Relaxed structures from a DFT study of N on O's site in amorphous In-Zn oxide (In:Zn = 5:1)

They can include metastable forms and reference structures, such as a clean host or a free molecule. Learned potentials proposed many of the starting structures, and made any amorphous part.

A periodic cell (In60NO101Zn12, net moment 1 μB), relaxed in r2SCAN:
174
Lattice="13.2563 0 0 0 13.2563 0 0 0 13.2563" pbc="T T T"
O 10.147 1.635 0.149
O 2.382 1.931 0.106
O 3.136 12.376 0.145
In 11.863 6.119 0.193
In 1.414 8.314 0.356
In 1.069 3.575 0.745
O 10.678 11.969 0.683
O 7.414 7.295 0.859
O 11.276 8.172 0.891
O 0.071 9.97 0.934
In 11.914 0.557 1.01
In 4.163 0.934 1.017
O 9.85 5.832 1.027
O 3.105 9.688 0.985
O 7.803 3.574 1.093
In 3.997 5.216 1.071
Zn 9.299 8.062 1.081
O 2.714 6.898 1.246
O 0.625 13.005 1.191
In 1.685 11.228 1.404
In 6.459 11.086 1.618
O 4.885 3.08 1.847
O 13.086 2.257 1.873
O 13.008 5.134 1.91
In 9.353 2.35 2.021
O 2.35 4.299 2.326
In 3.949 8.309 2.284
O 5.305 12.79 2.305
O 0.772 7.919 2.538
Zn 1.395 6.056 2.637
O 4.918 6.39 2.575
In 12.19 8.737 2.745
O 10.633 0.743 2.77
O 3.005 1.123 2.785
O 5.831 9.368 2.822
O 7.965 11.83 2.838
In 6.64 3.625 2.895
In 6.769 7.28 2.883
In 10.053 11.883 2.87
O 8.782 7.794 3.049
In 0.948 0.778 3.06
In 9.678 5.797 3.125
O 10.54 9.909 3.087
O 10.343 3.801 3.198
O 7.732 1.893 3.293
In 12.4 3.68 3.326
O 2.433 11.234 3.309
In 3.534 3.067 3.457
O 7.607 5.355 3.636
O 12.825 12.491 3.64
In 6.877 0.089 3.815
O 11.21 7.101 3.976
In 3.837 12.649 3.993
O 3.278 8.618 4.207
Zn 1.401 8.281 4.356
O 13.134 1.997 4.538
O 5.302 3.9 4.594
O 1.926 6.231 4.677
In 9.672 8.771 4.658
O 13.14 9.457 4.718
In 11.564 0.493 4.834
In 0.918 11.365 4.762
O 6.006 7.422 4.896
O 5.035 0.888 4.968
O 5.456 11.582 5.002
O 10.257 12.156 4.953
O 2.007 13.215 4.962
In 5.82 9.543 5.072
O 12.642 4.646 5.236
O 2.644 2.974 5.367
In 3.831 6.991 5.378
In 6.583 5.456 5.629
O 7.93 9.674 5.649
O 7.843 0.062 5.697
In 11.62 6.374 5.936
In 1.401 4.603 5.977
In 4.717 2.623 6.149
O 8.086 3.914 6.07
In 1.23 1.385 6.205
O 9.604 6.952 6.175
O 10.626 1.863 6.276
In 8.938 11.468 6.385
O 10.408 9.637 6.505
In 8.385 1.924 6.589
O 4.352 8.792 6.638
Zn 11.883 3.343 6.666
O 1.331 10.673 6.693
In 5.887 12.867 6.728
O 12.783 13.225 6.654
O 4.762 5.798 6.786
In 12.524 9.705 6.841
N 12.841 7.615 7.1
O 6.314 1.689 7.238
O 0.468 3.031 7.321
In 8.998 5.173 7.423
O 7.321 6.469 7.415
O 2.166 5.727 7.492
O 11.06 4.85 7.576
In 8.742 8.366 7.556
In 3.063 10.062 7.871
O 4.556 11.727 7.944
O 7.34 11.882 7.896
O 2.075 0.614 7.993
In 11.186 0.594 7.966
O 4.042 3.08 8.012
In 5.529 7.581 8.014
Zn 0.8 12.223 7.984
O 10.075 12.048 8.164
O 6.996 8.982 8.417
O 9.185 1.382 8.561
In 0.915 6.922 8.616
O 12.643 10.813 8.659
O 7.535 3.705 8.942
In 3.553 4.895 8.861
In 5.757 2.554 9.135
O 1.689 8.766 9.124
In 1.113 2.04 9.224
O 9.225 6.066 9.334
O 9.838 8.873 9.3
O 4.487 9.159 9.303
In 6.058 10.661 9.266
O 2.131 11.421 9.298
O 12.581 0.958 9.427
In 8.476 12.799 9.462
In 3.592 12.916 9.509
O 5.296 6.154 9.572
In 10.798 10.654 9.675
O 5.442 0.67 9.801
O 13.048 5.685 9.77
In 11.089 5.254 9.883
In 7.272 5.531 10.013
O 1.943 3.649 10.163
O 2.551 6.29 10.171
In 8.788 2.666 10.338
In 0.695 10.279 10.431
O 10.712 3.306 10.515
O 7.721 11.125 10.47
O 4.775 3.812 10.593
In 3.26 8.169 10.609
O 2.438 0.979 10.735
O 10.328 12.418 10.912
O 4.858 11.669 10.956
Zn 12.158 13.129 10.982
O 8.027 0.87 11.137
In 9.502 7.88 11.069
O 11.959 9.679 11.162
In 1.095 5.284 11.381
Zn 4.733 5.656 11.506
O 7.622 6.989 11.512
Zn 6.1 0.017 11.594
In 3.34 2.726 11.623
O 7.776 4.058 11.612
O 0.299 11.957 11.616
O 10.701 6.324 11.674
O 2.188 9.51 11.823
Zn 11.661 2.756 12.052
O 4.488 7.49 12.146
Zn 7.717 10.495 12.248
O 12.683 1.18 12.373
In 1.437 0.221 12.468
In 3.992 10.608 12.511
O 5.25 1.583 12.606
O 12.857 4.2 12.562
O 0.378 6.9 12.566
In 9.225 13.108 12.647
O 2.678 4.538 12.716
Zn 6.245 7.932 12.708
O 9.283 9.361 12.665
Zn 6.374 3.146 12.875
O 5.708 5.014 13.095
O 5.983 9.905 13.134
In 11.454 10.086 13.115
In 8.038 5.443 13.216
O 7.375 12.272 13.164

A periodic cell (In60NO101Zn12, net moment 1 μB), relaxed in HSE06:
174
Lattice="13.2563 0 0 0 13.2563 0 0 0 13.2563" pbc="T T T"
O 2.373 1.933 0.102
O 10.111 1.586 0.189
In 11.864 6.13 0.181
O 3.12 12.377 0.15
In 1.41 8.319 0.361
O 10.688 11.945 0.696
In 1.067 3.583 0.753
O 7.411 7.278 0.859
O 11.278 8.185 0.899
O 0.09 9.973 0.911
In 11.902 0.556 1.022
In 4.149 0.928 1.02
O 9.85 5.849 1.008
O 3.096 9.693 0.982
O 7.805 3.592 1.119
In 3.983 5.242 1.063
Zn 9.296 8.052 1.068
O 0.61 13.003 1.195
O 2.712 6.921 1.256
In 1.681 11.235 1.4
In 6.462 11.1 1.624
O 13.098 2.256 1.879
O 4.899 3.085 1.869
O 13.01 5.117 1.91
In 9.348 2.335 2.031
O 2.37 4.309 2.313
In 3.957 8.332 2.279
O 5.306 12.793 2.309
O 4.926 6.428 2.538
O 0.736 7.91 2.533
Zn 1.393 6.057 2.635
O 10.644 0.727 2.783
O 2.999 1.134 2.783
In 12.17 8.724 2.761
O 5.839 9.383 2.823
O 7.962 11.843 2.846
In 6.646 3.624 2.911
In 6.774 7.285 2.879
In 10.043 11.877 2.88
In 0.949 0.774 3.061
In 9.671 5.794 3.1
O 8.783 7.79 3.051
O 10.548 9.912 3.126
O 10.348 3.807 3.165
O 7.725 1.888 3.275
In 12.397 3.672 3.323
O 2.437 11.271 3.294
In 3.536 3.075 3.447
O 7.609 5.355 3.647
O 12.853 12.498 3.672
In 6.882 0.097 3.824
O 11.191 7.083 3.982
In 3.846 12.662 3.992
O 3.265 8.628 4.185
Zn 1.392 8.263 4.34
O 13.13 1.991 4.534
O 5.313 3.9 4.606
O 1.949 6.235 4.691
In 9.667 8.762 4.668
O 13.152 9.466 4.716
In 11.575 0.486 4.845
In 0.947 11.361 4.756
O 6.01 7.438 4.873
O 5.047 0.884 4.961
O 5.455 11.586 5.012
O 10.251 12.173 4.953
O 2.024 13.218 4.972
In 5.848 9.556 5.067
O 12.665 4.651 5.224
O 2.653 2.976 5.35
In 3.847 7.033 5.357
In 6.574 5.465 5.628
O 7.947 9.689 5.648
O 7.846 0.08 5.703
In 11.632 6.366 5.931
In 1.421 4.599 5.972
In 4.726 2.608 6.135
O 8.072 3.912 6.119
In 1.229 1.38 6.2
O 9.636 6.989 6.205
O 10.629 1.855 6.291
In 8.954 11.483 6.387
O 10.417 9.647 6.504
In 8.375 1.925 6.631
O 4.377 8.815 6.622
Zn 11.893 3.346 6.658
O 1.35 10.661 6.676
In 5.903 12.856 6.73
O 12.783 13.235 6.669
O 4.757 5.853 6.763
In 12.533 9.694 6.822
N 12.85 7.609 7.091
O 6.296 1.668 7.244
O 0.479 3.021 7.305
In 9.01 5.211 7.401
O 7.331 6.483 7.374
O 2.14 5.691 7.52
O 11.061 4.863 7.554
In 8.748 8.398 7.557
In 3.083 10.056 7.861
O 7.363 11.881 7.889
O 2.061 0.616 7.997
In 11.184 0.595 7.969
O 4.066 3.12 7.978
In 5.543 7.571 8.003
O 4.574 11.73 7.957
Zn 0.817 12.203 7.954
O 10.093 12.043 8.175
O 6.994 8.983 8.401
O 9.183 1.366 8.574
In 0.914 6.918 8.615
O 12.656 10.781 8.641
In 3.538 4.887 8.874
O 7.502 3.66 8.987
In 5.724 2.548 9.131
O 1.698 8.752 9.117
In 1.099 2.03 9.215
In 6.051 10.656 9.249
O 9.21 6.023 9.334
O 9.818 8.881 9.322
O 4.492 9.141 9.285
O 2.147 11.404 9.271
O 12.538 1.015 9.443
O 5.319 6.125 9.548
In 8.497 12.775 9.469
In 3.581 12.905 9.526
In 10.829 10.635 9.667
O 5.395 0.687 9.816
O 13.034 5.719 9.785
In 11.084 5.258 9.883
In 7.274 5.491 10.033
O 1.905 3.638 10.165
O 2.559 6.285 10.182
In 8.772 2.648 10.357
In 0.72 10.283 10.423
O 10.676 3.332 10.535
O 7.663 11.148 10.474
O 4.724 3.801 10.583
In 3.264 8.169 10.595
O 2.422 0.979 10.737
O 10.328 12.383 10.919
O 4.834 11.663 10.962
Zn 12.157 13.124 10.974
O 8.04 0.843 11.136
In 9.48 7.867 11.072
O 11.991 9.714 11.169
In 1.089 5.293 11.381
Zn 4.721 5.649 11.489
O 7.624 6.961 11.514
Zn 6.091 0.022 11.581
In 3.301 2.73 11.619
O 7.768 4.044 11.636
O 0.339 11.985 11.562
O 10.722 6.353 11.656
O 2.205 9.504 11.81
Zn 11.71 2.762 12.002
O 4.493 7.487 12.117
Zn 7.706 10.488 12.244
O 12.655 1.164 12.387
In 1.426 0.229 12.477
In 3.984 10.614 12.519
O 5.249 1.568 12.634
O 12.869 4.207 12.563
O 0.384 6.895 12.587
O 9.279 9.344 12.647
O 2.653 4.537 12.722
Zn 6.238 7.925 12.712
In 9.231 13.083 12.653
Zn 6.354 3.145 12.918
O 5.678 5.009 13.092
In 11.462 10.077 13.115
In 8.022 5.432 13.225
O 5.968 9.91 13.151
O 7.407 12.244 13.187

A periodic cell (In60NO101Zn12, charge -1), relaxed in r2SCAN:
174
Lattice="13.2563 0 0 0 13.2563 0 0 0 13.2563" pbc="T T T"
O 2.362 2.018 0.036
In 7.972 5.469 0.004
O 10.093 1.561 0.19
In 11.858 6.146 0.157
In 1.46 8.362 0.172
O 3.154 12.421 0.176
In 0.958 3.554 0.626
O 10.707 11.939 0.692
O 7.355 7.343 0.873
O 11.303 8.152 0.909
In 11.891 0.563 1.021
In 3.913 5.399 0.955
O 9.796 5.898 1.012
O 3.091 9.695 0.988
O 0.134 9.865 1.029
In 4.143 1.11 1.105
O 7.767 3.569 1.111
Zn 9.281 8.091 1.149
O 0.636 13.021 1.166
O 2.516 7.013 1.317
In 1.702 11.255 1.421
In 6.368 11.074 1.667
O 12.912 5.099 1.797
O 13.038 2.266 1.853
O 4.81 3.163 1.924
In 9.311 2.325 2.02
O 2.29 4.325 2.003
O 5.289 12.839 2.317
O 4.769 6.514 2.501
In 3.654 8.387 2.541
Zn 1.345 5.991 2.646
O 10.594 0.715 2.789
In 12.209 8.72 2.786
O 7.934 11.784 2.838
O 2.993 1.283 2.85
In 6.59 3.596 2.911
In 6.635 7.31 2.86
O 5.646 9.388 2.905
In 10.033 11.841 2.864
In 0.971 0.847 3.04
O 10.454 9.841 2.985
In 9.593 5.801 3.115
O 0.612 7.651 3.134
O 8.655 7.804 3.083
O 10.287 3.804 3.176
O 7.708 1.882 3.317
In 12.342 3.698 3.296
O 2.526 11.172 3.303
In 3.398 3.459 3.51
O 7.528 5.362 3.601
O 12.87 12.562 3.594
In 6.893 0.06 3.833
O 11.085 7.092 3.974
In 3.848 12.689 3.988
O 2.485 5.392 4.41
O 13.123 2.021 4.53
O 2.905 8.401 4.474
O 5.306 3.92 4.655
In 9.65 8.75 4.654
O 12.912 9.728 4.671
In 0.948 11.351 4.703
In 11.569 0.473 4.813
O 5.875 7.362 4.88
Zn 1.009 8.166 4.945
O 10.29 12.102 4.939
O 2.019 13.165 4.949
O 5.105 0.822 5
O 5.468 11.554 5.011
In 5.83 9.51 5.131
O 12.66 4.661 5.194
O 2.66 2.785 5.401
In 3.735 6.812 5.474
In 6.591 5.455 5.627
O 7.896 0.042 5.707
O 7.92 9.654 5.671
In 11.694 6.437 5.932
In 1.404 4.446 5.962
In 4.704 2.545 6.115
O 8.123 3.928 6.066
In 1.216 1.323 6.188
O 9.678 6.977 6.242
O 10.633 1.853 6.263
In 8.971 11.453 6.4
O 10.371 9.637 6.539
In 8.403 1.929 6.583
Zn 11.863 3.363 6.624
N 13.232 7.682 6.61
O 4.415 8.794 6.662
O 1.377 10.664 6.654
In 5.927 12.833 6.725
O 12.775 13.217 6.667
In 12.501 9.684 6.815
O 4.835 5.789 6.914
O 6.346 1.673 7.229
O 0.438 2.993 7.306
O 2.242 5.784 7.267
O 7.359 6.525 7.345
In 9.018 5.204 7.418
O 11.088 4.879 7.558
In 8.792 8.371 7.6
In 3.098 10.066 7.833
O 7.374 11.867 7.918
Zn 0.836 12.172 7.925
O 2.07 0.588 7.981
In 11.2 0.617 7.979
O 4.059 3.072 7.984
In 5.598 7.61 8.034
O 4.594 11.731 7.96
O 10.104 12.059 8.185
In 0.933 6.997 8.367
O 7.069 8.98 8.516
O 9.199 1.392 8.568
O 12.654 10.786 8.641
In 3.66 4.963 8.701
O 7.565 3.724 8.941
In 5.787 2.549 9.098
O 1.707 8.784 9.092
In 1.127 2.023 9.197
O 9.21 6.101 9.335
O 9.898 8.869 9.35
O 4.524 9.185 9.309
In 6.091 10.672 9.302
O 2.161 11.423 9.272
O 12.539 1.044 9.486
In 8.498 12.806 9.478
In 3.616 12.914 9.507
O 13.076 5.821 9.622
O 5.34 6.199 9.613
In 10.825 10.662 9.702
O 5.453 0.684 9.821
In 11.126 5.341 9.822
O 2.576 6.311 9.953
O 1.942 3.654 10.095
In 7.278 5.516 10.066
In 8.803 2.68 10.349
O 10.714 3.386 10.435
In 0.721 10.295 10.389
O 4.849 3.795 10.544
In 3.277 8.155 10.544
O 7.755 11.133 10.511
O 2.459 0.989 10.713
O 10.349 12.425 10.93
O 4.874 11.685 10.973
Zn 12.184 13.11 10.999
O 8.038 0.878 11.14
In 9.467 7.887 11.104
In 1.135 5.348 11.218
O 12.012 9.734 11.208
In 3.359 2.762 11.548
Zn 4.639 5.602 11.481
O 7.604 6.998 11.548
Zn 6.091 0.052 11.632
O 7.799 4.061 11.637
O 10.743 6.362 11.637
O 0.363 11.979 11.59
Zn 11.829 2.736 11.769
O 2.238 9.543 11.765
O 4.392 7.457 12.165
Zn 7.704 10.492 12.295
O 12.693 1.192 12.384
O 12.922 4.221 12.377
In 1.482 0.24 12.467
O 2.84 4.701 12.477
O 0.39 6.912 12.476
In 4.003 10.647 12.536
O 5.234 1.62 12.643
Zn 6.152 7.906 12.733
O 9.286 9.36 12.707
In 9.205 13.077 12.66
Zn 6.359 3.183 12.865
O 5.71 5.057 13.092
O 5.966 9.903 13.161
In 11.462 10.053 13.165
O 7.346 12.275 13.186

A periodic cell (In60NO101Zn12, charge -1), relaxed in HSE06:
174
Lattice="13.2563 0 0 0 13.2563 0 0 0 13.2563" pbc="T T T"
O 2.353 2.018 0.04
In 7.955 5.443 0.007
In 11.874 6.147 0.148
In 1.433 8.409 0.139
O 10.066 1.523 0.214
O 3.134 12.432 0.178
In 1.006 3.611 0.632
O 10.72 11.916 0.705
In 3.837 5.606 0.844
O 7.344 7.297 0.861
O 11.322 8.154 0.926
In 11.89 0.57 1.015
O 9.793 5.909 0.989
O 3.086 9.736 0.969
O 0.143 9.87 1.047
In 4.147 1.083 1.108
O 7.775 3.578 1.143
Zn 9.282 8.06 1.127
O 0.612 13.015 1.157
O 2.437 7.123 1.368
In 1.697 11.277 1.431
In 6.4 11.083 1.667
O 13.07 2.286 1.836
O 12.953 5.097 1.801
In 9.328 2.309 2.029
O 4.897 2.982 2.007
O 2.389 4.384 1.976
O 5.301 12.816 2.323
O 4.753 6.635 2.402
In 3.661 8.483 2.541
Zn 1.367 6.005 2.689
O 10.63 0.703 2.784
O 2.967 1.25 2.833
In 6.63 7.318 2.844
In 12.206 8.713 2.812
O 5.667 9.422 2.911
O 7.945 11.795 2.862
In 10.036 11.838 2.873
In 0.962 0.857 3.025
In 6.627 3.565 2.953
O 10.477 9.847 3.033
O 10.307 3.814 3.133
In 9.577 5.796 3.082
O 8.641 7.813 3.062
O 7.753 1.864 3.329
In 12.355 3.702 3.277
O 0.495 7.556 3.275
O 2.531 11.181 3.298
In 3.437 3.451 3.465
O 7.529 5.363 3.606
O 12.915 12.575 3.623
In 6.901 0.064 3.844
O 11.021 7.068 3.989
In 3.859 12.694 3.983
O 2.53 5.393 4.418
O 13.122 2.02 4.518
O 2.901 8.417 4.458
O 5.327 3.94 4.668
In 9.632 8.739 4.65
O 12.928 9.76 4.685
In 0.981 11.361 4.719
In 11.588 0.472 4.814
O 5.865 7.363 4.845
O 10.281 12.138 4.937
O 5.122 0.821 4.983
Zn 1.016 8.2 4.992
O 5.465 11.561 5.033
O 2.062 13.15 4.985
In 5.851 9.526 5.126
O 12.692 4.662 5.175
O 2.673 2.782 5.349
In 3.76 6.839 5.424
In 6.591 5.465 5.626
O 7.892 0.06 5.723
O 7.928 9.668 5.656
In 1.435 4.434 5.941
In 11.723 6.438 5.904
In 4.705 2.535 6.083
O 8.117 3.93 6.118
In 1.23 1.318 6.172
O 10.638 1.845 6.277
O 9.726 7.029 6.288
In 8.977 11.472 6.392
O 10.361 9.667 6.531
In 8.392 1.931 6.63
Zn 11.885 3.362 6.606
N 13.207 7.699 6.636
O 4.449 8.819 6.656
O 1.407 10.642 6.654
In 5.934 12.831 6.731
O 12.784 13.218 6.663
In 12.485 9.689 6.804
O 4.823 5.86 6.903
O 6.316 1.668 7.225
O 0.464 2.978 7.277
O 2.207 5.769 7.275
O 7.373 6.539 7.298
In 9.055 5.258 7.373
O 11.104 4.885 7.531
In 8.814 8.42 7.6
In 3.12 10.053 7.837
O 4.062 3.133 7.925
O 7.389 11.872 7.913
Zn 0.854 12.155 7.899
O 2.063 0.588 7.981
In 11.192 0.598 7.962
In 5.628 7.621 8.022
O 4.612 11.724 7.978
O 10.117 12.043 8.195
In 0.919 7 8.361
O 7.079 8.997 8.488
O 9.193 1.369 8.582
In 3.694 5.017 8.642
O 12.664 10.757 8.636
O 7.511 3.666 8.997
In 5.727 2.554 9.085
O 1.731 8.757 9.102
In 1.091 1.989 9.186
O 9.21 6.049 9.322
O 4.541 9.153 9.323
In 6.087 10.672 9.288
O 2.177 11.403 9.251
O 9.883 8.875 9.379
O 12.507 1.032 9.468
In 8.519 12.776 9.484
In 3.602 12.906 9.514
O 13.049 5.862 9.625
O 5.395 6.184 9.587
In 10.855 10.642 9.71
O 5.407 0.703 9.799
In 11.12 5.317 9.82
O 2.603 6.269 9.96
In 7.309 5.481 10.07
O 1.782 3.593 10.178
In 8.775 2.653 10.372
In 0.747 10.298 10.378
O 10.676 3.384 10.465
O 4.721 3.792 10.498
In 3.284 8.122 10.546
O 7.71 11.141 10.512
O 2.447 0.972 10.712
O 10.345 12.383 10.942
O 4.865 11.698 10.978
Zn 12.181 13.101 10.992
O 8.042 0.837 11.145
In 9.462 7.864 11.112
In 1.095 5.356 11.204
O 12.046 9.76 11.229
Zn 4.672 5.556 11.429
In 3.267 2.779 11.542
O 7.604 6.975 11.539
O 0.397 11.996 11.549
Zn 6.068 0.084 11.591
O 10.759 6.368 11.622
O 7.769 4.045 11.663
O 2.27 9.534 11.747
Zn 11.839 2.766 11.79
O 4.362 7.37 12.19
Zn 7.697 10.468 12.286
O 12.661 1.182 12.377
O 12.893 4.255 12.419
In 1.467 0.253 12.471
O 2.719 4.699 12.509
O 0.392 6.931 12.47
In 4.003 10.681 12.541
O 5.236 1.594 12.654
Zn 6.133 7.889 12.737
O 9.291 9.328 12.699
In 9.213 13.044 12.668
Zn 6.316 3.164 12.969
O 5.641 5.022 13.107
O 5.947 9.89 13.163
In 11.463 10.039 13.176
O 7.405 12.21 13.233

A periodic cell (In60O102Zn12), relaxed in r2SCAN:
174
Lattice="13.2563 0 0 0 13.2563 0 0 0 13.2563" pbc="T T T"
O 10.157 1.653 0.123
O 2.38 1.926 0.089
In 11.886 6.123 0.2
O 3.125 12.358 0.176
In 1.431 8.301 0.392
In 1.066 3.589 0.713
O 10.685 11.97 0.684
O 7.454 7.276 0.866
O 11.318 8.154 0.935
O 0.087 9.964 0.937
In 11.913 0.552 1.012
In 4.161 0.935 1.028
In 3.999 5.159 1.031
O 9.881 5.805 1.049
O 7.799 3.588 1.098
Zn 9.332 8.041 1.095
O 3.126 9.695 1.053
O 0.641 13.026 1.19
O 2.731 6.866 1.252
In 1.67 11.234 1.443
In 6.48 11.056 1.627
O 13.05 2.296 1.847
O 4.88 3.071 1.864
O 13.053 5.217 1.936
In 9.34 2.385 2.002
In 4.064 8.217 2.201
O 2.346 4.259 2.252
O 5.265 12.723 2.326
O 5.018 6.314 2.464
O 0.891 8.016 2.627
O 10.553 0.765 2.727
Zn 1.467 6.11 2.732
O 3.021 1.111 2.793
In 12.233 8.703 2.808
O 5.904 9.309 2.796
In 6.625 3.645 2.898
In 6.82 7.229 2.908
O 7.96 11.834 2.855
In 10.053 11.872 2.872
In 0.949 0.865 3.025
O 8.822 7.76 3.064
O 10.552 9.897 3.07
O 10.371 3.792 3.221
In 9.712 5.784 3.154
O 7.712 1.904 3.279
In 12.436 3.759 3.322
O 2.219 11.107 3.448
In 3.509 3.11 3.467
O 12.727 12.64 3.536
O 7.638 5.326 3.681
In 6.852 0.106 3.792
O 11.251 7.112 4.02
Zn 1.689 9.133 4.035
In 3.778 12.557 4.001
O 3.48 8.586 4.162
O 13.133 2.063 4.531
O 5.3 3.86 4.626
O 2.211 5.844 4.562
In 11.473 0.621 4.738
In 9.69 8.77 4.658
O 13.131 9.621 4.695
O 5.952 7.342 4.897
In 0.622 11.626 4.933
O 1.974 13.248 4.901
O 5.023 0.789 4.977
In 5.729 9.45 5.042
O 5.351 11.476 5.028
O 10.269 12.187 4.953
O 12.666 4.686 5.266
O 2.657 2.872 5.38
In 3.728 6.942 5.446
O 7.921 9.638 5.642
O 7.821 0.037 5.678
In 6.551 5.417 5.666
In 1.428 4.527 5.977
In 11.651 6.4 5.994
In 4.702 2.535 6.144
O 8.076 3.885 6.106
In 1.223 1.368 6.207
O 9.627 6.942 6.189
O 10.633 1.865 6.285
In 8.928 11.447 6.354
O 10.446 9.608 6.492
O 12.801 13.125 6.508
In 8.349 1.894 6.618
Zn 11.885 3.358 6.667
O 4.269 8.718 6.674
O 1.327 10.692 6.715
In 5.871 12.792 6.708
In 12.572 9.645 6.837
O 4.751 5.781 6.871
O 12.871 7.614 7.092
O 6.288 1.626 7.249
O 0.455 2.993 7.332
In 9.013 5.177 7.411
O 2.14 5.756 7.443
O 7.328 6.464 7.411
In 8.725 8.367 7.535
O 11.081 4.861 7.584
In 11.193 0.505 7.887
In 3.038 10.045 7.893
O 7.34 11.855 7.89
O 2.069 0.572 7.979
O 4.023 3.061 7.999
In 5.526 7.568 8.034
O 4.548 11.691 7.969
O 10.072 11.995 8.14
Zn 0.78 12.211 8.078
O 6.978 8.981 8.401
O 9.206 1.334 8.543
In 0.894 6.924 8.588
O 12.644 10.756 8.665
In 3.602 4.926 8.781
O 7.522 3.652 8.952
In 5.734 2.521 9.134
O 1.655 8.747 9.141
In 1.114 1.997 9.224
O 12.658 0.749 9.31
O 9.226 6.011 9.345
O 9.807 8.853 9.299
O 4.474 9.141 9.325
In 6.05 10.641 9.285
O 2.13 11.39 9.352
In 8.484 12.763 9.456
In 3.602 12.876 9.537
O 5.328 6.146 9.6
In 10.8 10.614 9.67
O 5.434 0.645 9.824
O 13.041 5.704 9.758
In 11.094 5.225 9.896
In 7.284 5.484 10.031
O 2.577 6.261 10.134
O 1.893 3.615 10.168
In 8.811 2.633 10.319
O 10.751 3.253 10.486
In 0.685 10.242 10.473
O 7.716 11.102 10.479
O 4.76 3.79 10.568
In 3.252 8.143 10.628
O 2.433 0.949 10.729
O 10.327 12.39 10.897
O 4.859 11.646 10.988
Zn 12.155 13.102 10.97
O 8.039 0.845 11.127
In 9.51 7.862 11.074
O 11.944 9.647 11.18
In 1.095 5.281 11.351
Zn 4.715 5.639 11.49
O 7.636 6.964 11.518
In 3.322 2.716 11.596
O 7.823 4.025 11.618
O 0.286 11.928 11.641
Zn 6.109 13.252 11.61
O 10.703 6.304 11.686
O 2.2 9.483 11.857
Zn 11.624 2.752 12.101
O 4.489 7.477 12.171
O 12.675 1.163 12.344
Zn 7.732 10.472 12.259
In 1.435 0.203 12.467
In 3.994 10.589 12.548
O 5.268 1.559 12.624
O 12.836 4.21 12.565
O 0.405 6.901 12.561
In 9.238 13.1 12.639
O 2.68 4.537 12.67
Zn 6.261 7.895 12.719
O 9.304 9.34 12.682
Zn 6.39 3.13 12.85
O 5.715 4.981 13.049
O 5.994 9.879 13.143
In 11.465 10.067 13.142
In 8.069 5.433 13.213
O 7.397 12.252 13.175
